Simulation summary

Within PBE, a (110)-oriented ScYN2 surface (space group P4/mmm) (7.1 Å thick film) is found to have a VBM depth below vacuum of 3.15 eV.